First-principles data

When C$_{15}$H$_{18}$O$_{5}$ [P2$_{1}$, no. 4] is calculated with r2SCAN+rVV10 shifted to the HSE06 gap, the refractive index (589 nm, 39° from c) is 1.54, the RI at 589 nm (along b) is 1.80 and the index of refraction at 39° to the a-axis for a wavelength of 589 nm is 2.09.